Simulation summary

Within r2SCAN with a full core hole, an O atom (of a hydroxyl; neighbours Ga at 1.83 Å (which has 4 O), In at 2.16 Å (6 O); H at 1.004 Å; 1.0 Å from the defect) at interstitial H (charge +1; as a hydroxyl; nearest metals Ga at 2.3 Å, Ga at 2.5 Å, Ga at 2.6 Å, In at 2.7 Å and In at 3.5 Å) in a-In–Ga–Zn–O with cation ratio In:Ga:Zn = 2:2:1 (smeared by 1 eV, energy axis anchored to the peak position measured for ZnO) (remark: not checked against measurements; a learned potential made the glass; includes a lasting rearrangement of the glass) is found to have a maximum cross-section σ_max of the 1st of 3 O K-edge absorption peaks of 0.78 Mb, a σ_peak (O K-edge, 2nd of 3 peaks) of 1.32 Mb and an O K-edge NEXAFS cross section at the 3rd of 3 maxima of 0.42 Mb.
Within LAK with a full core hole on r2SCAN geometries, an O atom (neighbours Ga at 1.87 Å (which has 5 O), Ga at 1.89 Å (5 O), In at 2.07 Å (5 O); 3.64 Å from the defect) at an O vacancy (charge +2; the missing O was bonded to 3 In; nearest metals In at 1.9 Å, In at 2.3 Å, In at 2.4 Å, In at 3.1 Å and Ga at 3.2 Å) in amorphous In-Ga-O with In:Ga = 1:1 (smeared by 1 eV, energy axis anchored to the peak position measured for ZnO) (remark: not checked against measurements; a learned potential made the glass) is found to have a maximum cross-section σ_max of the 1st of 2 O K-edge absorption peaks of 0.93 Mb and a σ_peak (O K-edge, 2nd of 2 peaks) of 0.64 Mb.
An O atom (neighbours Zn at 1.91 Å (which has 4 O), Zn at 2.04 Å (5 O), Zn at 2.06 Å (4 O), In at 2.14 Å (6 O)) in underdense amorphous InGaZnO₄ of density 5.53 g/cm³ (quenched, defect-free, sample ID 1, 1 eV broadening applied, energy calibrant: measured ZnO peak) was studied in r2SCAN with half a core hole (remark: not checked against measurements; a learned potential made the glass), where its maximum cross-section σ_max of the 1st of 4 O K-edge absorption peaks equals 1.28 Mb, its σ_peak (O K-edge, 2nd of 4 peaks) equals 0.80 Mb, its O K-edge NEXAFS cross section at the 3rd of 4 maxima equals 0.63 Mb and its σ_peak (O K-edge, peak 4 of 4) equals 0.45 Mb.
Within r2SCAN with half a core hole, an O atom (neighbours In at 2.03 Å (which has 5 O), In at 2.09 Å (5 O), In at 2.19 Å (6 O); 2.68 Å from the defect) at an O vacancy (charge +2; the missing O was bonded to 3 In and 1 Ga; nearest metals Ga at 2.1 Å, In at 2.5 Å, In at 2.5 Å, In at 2.6 Å and Zn at 2.8 Å) in a-In–Ga–Zn–O with cation ratio In:Ga:Zn = 4:1:1 (smeared by 1 eV, energy axis anchored to the peak position measured for ZnO) (remark: not checked against measurements; a learned potential made the glass) is found to have a maximum cross-section σ_max of the 1st of 2 O K-edge absorption peaks of 0.73 Mb and a σ_peak (O K-edge, 2nd of 2 peaks) of 1.03 Mb.
Within LAK with a full core hole on r2SCAN geometries, an O atom (neighbours In at 2.17 Å (which has 6 O), In at 2.23 Å (6 O), In at 2.23 Å (6 O), In at 2.28 Å (5 O)) in a-In–Ga–Zn–O with cation ratio In:Ga:Zn = 10:1:1 (quenched, defect-free, sample ID 1, 1 eV broadening applied, energy calibrant: measured ZnO peak) (remark: not checked against measurements; a learned potential made the glass) is found to have a maximum cross-section σ_max of the 1st of 2 O K-edge absorption peaks of 1.13 Mb and a σ_peak (O K-edge, 2nd of 2 peaks) of 0.92 Mb.
Within LAK with a full core hole on r2SCAN geometries, an O atom (neighbours Ga at 1.91 Å (which has 5 O), Zn at 1.92 Å (4 O), In at 2.09 Å (6 O), Zn at 2.43 Å (5 O)) in a-In–Ga–Zn–O with cation ratio In:Ga:Zn = 1:1:2 (quenched, defect-free, sample ID 3, 1 eV broadening applied, energy calibrant: measured ZnO peak) (remark: not checked against measurements; a learned potential made the glass) is found to have a maximum cross-section σ_max of the 1st of 4 O K-edge absorption peaks of 0.81 Mb, a σ_peak (O K-edge, 2nd of 4 peaks) of 0.68 Mb, an O K-edge NEXAFS cross section at the 3rd of 4 maxima of 0.93 Mb and a σ_peak (O K-edge, peak 4 of 4) of 0.34 Mb.
Within r2SCAN with a full core hole, an O atom (neighbours Ga at 1.84 Å (which has 4 O), Zn at 2.19 Å (4 O), In at 2.26 Å (5 O), In at 2.35 Å (5 O); 2.91 Å from the defect) at an O vacancy (charge 0; the missing O was bonded to 2 In, 1 Ga and 1 Zn; nearest metals Ga at 1.7 Å, In at 2.0 Å, In at 2.2 Å, Zn at 2.2 Å and Zn at 3.1 Å) in a-In–Ga–Zn–O with cation ratio In:Ga:Zn = 2:1:1 (smeared by 1 eV, energy axis anchored to the peak position measured for ZnO) (remark: not checked against measurements; a learned potential made the glass; it may ionize in a larger cell) is found to have a maximum cross-section σ_max of the 1st of 2 O K-edge absorption peaks of 1.13 Mb and a σ_peak (O K-edge, 2nd of 2 peaks) of 0.71 Mb.
An O atom (neighbours Ga at 1.84 Å (which has 4 O), Ga at 1.86 Å (4 O), Ga at 2.03 Å (5 O)) in a-Ga₂O₃ (quenched, defect-free, sample ID 1, 1 eV broadening applied, energy calibrant: measured ZnO peak) was studied in LAK with a full core hole on r2SCAN geometries (remark: not checked against measurements; a learned potential made the glass), where its maximum cross-section σ_max of the 1st of 3 O K-edge absorption peaks equals 1.10 Mb, its σ_peak (O K-edge, 2nd of 3 peaks) equals 0.75 Mb and its O K-edge NEXAFS cross section at the 3rd of 3 maxima equals 0.43 Mb.
An O atom (neighbours Zn at 2.10 Å (which has 6 O), In at 2.11 Å (6 O), In at 2.20 Å (5 O), In at 2.28 Å (6 O)) in a-In–Ga–Zn–O with cation ratio In:Ga:Zn = 2:1:2 (quenched, defect-free, sample ID 4, 1 eV broadening applied, energy calibrant: measured ZnO peak) was studied in r2SCAN with a full core hole (remark: not checked against measurements; a learned potential made the glass), where its maximum cross-section σ_max of the 1st of 5 O K-edge absorption peaks equals 0.87 Mb, its σ_peak (O K-edge, 2nd of 5 peaks) equals 0.80 Mb, its O K-edge NEXAFS cross section at the 3rd of 5 maxima equals 0.76 Mb, its σ_peak (O K-edge, peak 4 of 5) equals 0.77 Mb and its σ_peak (O K-edge, peak 5 of 5) equals 0.33 Mb.
Within r2SCAN with half a core hole, an O atom (neighbours In at 2.06 Å (which has 7 O), In at 2.09 Å (6 O), In at 2.15 Å (5 O)) in a-In–Ga–Zn–O with cation ratio In:Ga:Zn = 3:1:1 (quenched, defect-free, sample ID 1, 1 eV broadening applied, energy calibrant: measured ZnO peak) (remark: not checked against measurements; a learned potential made the glass) is found to have a maximum cross-section σ_max of the 1st of 4 O K-edge absorption peaks of 1.07 Mb, a σ_peak (O K-edge, 2nd of 4 peaks) of 0.76 Mb, an O K-edge NEXAFS cross section at the 3rd of 4 maxima of 0.91 Mb and a σ_peak (O K-edge, peak 4 of 4) of 0.42 Mb.
Within r2SCAN with a full core hole, an O atom (neighbours In at 2.01 Å (which has 5 O), In at 2.06 Å (5 O), In at 2.12 Å (6 O); 2.94 Å from the defect) at an O vacancy (charge +2; the missing O was bonded to 4 In; nearest metals In at 2.5 Å, In at 2.6 Å, In at 2.6 Å, In at 2.8 Å and In at 3.3 Å) in a-In₂O₃ (smeared by 1 eV, energy axis anchored to the peak position measured for ZnO) (remark: not checked against measurements; a learned potential made the glass) is found to have a maximum cross-section σ_max of the 1st of 3 O K-edge absorption peaks of 1.10 Mb, a σ_peak (O K-edge, 2nd of 3 peaks) of 0.68 Mb and an O K-edge NEXAFS cross section at the 3rd of 3 maxima of 0.56 Mb.
Within r2SCAN with half a core hole, an O atom (neighbours Zn at 1.87 Å (which has 3 O), Ga at 1.88 Å (5 O), Zn at 2.09 Å (4 O), In at 2.36 Å (6 O); 2.41 Å from the defect) at an O vacancy (charge +2; the missing O was bonded to 1 Ga and 3 Zn; nearest metals Zn at 2.2 Å, Zn at 2.4 Å, Ga at 2.7 Å, Zn at 2.9 Å and In at 3.5 Å) in a-In–Ga–Zn–O with cation ratio In:Ga:Zn = 1:2:1 (smeared by 1 eV, energy axis anchored to the peak position measured for ZnO) (remark: not checked against measurements; a learned potential made the glass) is found to have a maximum cross-section σ_max of the 1st of 3 O K-edge absorption peaks of 1.20 Mb, a σ_peak (O K-edge, 2nd of 3 peaks) of 0.89 Mb and an O K-edge NEXAFS cross section at the 3rd of 3 maxima of 0.64 Mb.
Within LAK with a full core hole on r2SCAN geometries, an O atom (neighbours Zn at 1.91 Å (which has 4 O), Zn at 1.95 Å (4 O), Zn at 1.96 Å (5 O), Zn at 2.34 Å (5 O)) in a-In–Ga–Zn–O with cation ratio In:Ga:Zn = 5:1:6 (quenched, defect-free, sample ID 1, 1 eV broadening applied, energy calibrant: measured ZnO peak) (remark: not checked against measurements; a learned potential made the glass) is found to have a maximum cross-section σ_max of the 1st of 2 O K-edge absorption peaks of 1.04 Mb and a σ_peak (O K-edge, 2nd of 2 peaks) of 0.48 Mb.
An O atom (of a hydroxyl; neighbours Zn at 1.97 Å (which has 5 O), In at 2.10 Å (6 O); H at 1.011 Å; 1.01 Å from the defect) at interstitial H (charge +1; as a hydroxyl; nearest metals Zn at 2.3 Å, In at 2.5 Å, Zn at 2.7 Å, Zn at 2.7 Å and Zn at 2.8 Å) in amorphous In-Zn-O with In:Zn = 1:3 (smeared by 1 eV, energy axis anchored to the peak position measured for ZnO) was studied in r2SCAN with half a core hole (remark: not checked against measurements; a learned potential made the glass; includes a lasting rearrangement of the glass), where its maximum cross-section σ_max of the 1st of 2 O K-edge absorption peaks equals 0.86 Mb and its σ_peak (O K-edge, 2nd of 2 peaks) equals 1.57 Mb.
Within r2SCAN with a full core hole, an O atom (neighbours Ga at 1.85 Å (which has 4 O), Zn at 1.97 Å (4 O), In at 2.24 Å (6 O), Zn at 2.47 Å (4 O)) in a-In–Ga–Zn–O with cation ratio In:Ga:Zn = 5:1:3 (quenched, defect-free, sample ID 2, 1 eV broadening applied, energy calibrant: measured ZnO peak) (remark: not checked against measurements; a learned potential made the glass) is found to have a maximum cross-section σ_max of the 1st of 2 O K-edge absorption peaks of 0.96 Mb and a σ_peak (O K-edge, 2nd of 2 peaks) of 1.03 Mb.
Within r2SCAN with a full core hole, an O atom (neighbours Zn at 1.91 Å (which has 4 O), Zn at 1.96 Å (4 O), Zn at 1.97 Å (4 O), Zn at 2.09 Å (5 O)) in a-In–Ga–Zn–O with cation ratio In:Ga:Zn = 1:3:6 (quenched, defect-free, sample ID 4, 1 eV broadening applied, energy calibrant: measured ZnO peak) (remark: not checked against measurements; a learned potential made the glass) is found to have a maximum cross-section σ_max of the 1st of 2 O K-edge absorption peaks of 1.14 Mb and a σ_peak (O K-edge, 2nd of 2 peaks) of 0.52 Mb.
Within r2SCAN with half a core hole, an O atom (neighbours Zn at 1.90 Å (which has 4 O), In at 2.23 Å (6 O), In at 2.31 Å (5 O), In at 2.32 Å (6 O)) in amorphous In-Zn-O with In:Zn = 1:1 (quenched, defect-free, sample ID 4, 1 eV broadening applied, energy calibrant: measured ZnO peak) (remark: not checked against measurements; a learned potential made the glass) is found to have a maximum cross-section σ_max of the 1st of 3 O K-edge absorption peaks of 1.03 Mb, a σ_peak (O K-edge, 2nd of 3 peaks) of 0.79 Mb and an O K-edge NEXAFS cross section at the 3rd of 3 maxima of 0.80 Mb.
Within r2SCAN with half a core hole, the mean spectrum of 32 random O atoms in amorphous In-Ga-Zn oxide (In:Ga:Zn = 1:1:4) (defect-free, 1 eV broadening, energy scale calibrated to ZnO's measured peak) (remark: not checked against measurements; a learned potential made the glass) is found to have a X-ray absorption cross section at the single peak of the oxygen K edge of 1.10 Mb.
An O atom (neighbours Zn at 1.95 Å (which has 4 O), In at 2.03 Å (5 O), In at 2.09 Å (5 O)) in a-In–Ga–Zn–O with cation ratio In:Ga:Zn = 3:1:2 (quenched sample #4, defects: none, rearranged to lower energy, broadening: 1 eV, energy calibration: measured ZnO peak) was studied in r2SCAN with half a core hole (remark: not checked against measurements; a learned potential made the glass), where its maximum cross-section σ_max of the 1st of 4 O K-edge absorption peaks equals 0.99 Mb, its σ_peak (O K-edge, 2nd of 4 peaks) equals 1.16 Mb, its O K-edge NEXAFS cross section at the 3rd of 4 maxima equals 0.58 Mb and its σ_peak (O K-edge, peak 4 of 4) equals 0.52 Mb.
An O atom (neighbours In at 2.04 Å (which has 6 O), In at 2.10 Å (6 O), In at 2.11 Å (6 O)) in amorphous In-Ga-O with In:Ga = 3:1 (quenched, defect-free, sample ID 3, 1 eV broadening applied, energy calibrant: measured ZnO peak) was studied in r2SCAN with half a core hole (remark: not checked against measurements; a learned potential made the glass), where its maximum cross-section σ_max of the 1st of 4 O K-edge absorption peaks equals 0.82 Mb, its σ_peak (O K-edge, 2nd of 4 peaks) equals 0.71 Mb, its O K-edge NEXAFS cross section at the 3rd of 4 maxima equals 0.81 Mb and its σ_peak (O K-edge, peak 4 of 4) equals 0.69 Mb.